Calculated properties

Formula  Space group  Method  Remark  Atomic volume [Å^3/atom]
AgNiS2  P63/mmc, no. 194  DFT-r2SCAN  -  17
CrCo2PdN  P4/mmm, no. 123  DFT (LDA)  doubtful  10